Simulation summary

Task: estimate the GFN1-xTB (tight binding) result for MoS4W (P-6m2, no. 187) (+2.4% uniaxial deformation along [11-20]).
Answer: strain-induced change in total energy 4.827 meV/atom and applied uniaxial stress (σ > 0 for tension) 3.627 GPa